First-principles data

an In-site vacancy near the interface of HfO$_2$ atop In-terminated InAs(001) (3.5 Å into the InAs from interface 2, the lower cation-terminated (001) face of InAs against HfO2, at a site bonded to 4 As) was studied in r2SCAN meta-GGA (remark: one site in one model; shallow levels aren't counted; the defect moves or rebonds away from this site), where its sole stable charge state within the InAs band gap equals 1 e.